{"formula": "triclinic CdHgZn₂Se₄ (cadmium mercury zinc selenide)", "sg": "P1", "case": "neutral missing mercury atom, vs. pure elements, 32 atoms/cell", "xc": "MACE-MPA-0+D3(BJ) (machine-learned potential)", "energy of formation [eV]": 1.0}
{"formula": "Hf6Sb2As", "sg": "P-62m", "case": "(10-10) surface, 19.4 Å film", "xc": "vdW-DF", "remark": "doubtful: the cells may differ in a second way, such as a distortion that only some of them made, so their differences needn't come from the stated change", "density of states N(E) averaged over approximately EF ± 0.2 eV [states/eV per atom]": 0.674}